Computed values

Task: estimate the r2SCAN result for wurtz-kesterite Ag₂FeSiS₄.
Answer: electronic density of states near the Fermi level (within about 0.4 eV) 0.098 states/eV per atom, spin polarization P close to the Fermi level -98.40 % and largest local spin magnetic moment μ_spin 3.316 Bohr magnetons